compound	space group	system	method	result
W₂P₃	C2/m	(100)-oriented surface, 10.4 Å film	EV93	work function 5.0 eV
Rb₂MnF₅	P4/mmm	V_Mn×, 32-atom cell	DFT (r2SCAN)	net spin moment of the cell 1.085 μB; largest spin moment on one atom 3.337 μB
Zn3Sn2O7	Cmc21	-	OFR2	theoretical widest gap near the Fermi level 1.298 eV; theoretical gap between filled and empty levels 1.298 eV
Ni3In	P63/mmc	Au substituting for In, 1 in 6	DFT-PBEsol	lattice constant a 5.243 Å; lattice constant c 4.174 Å; mean distance from the doped site to its 12 nearest neighbours 2.605 Å; change in volume per atom -0.612 %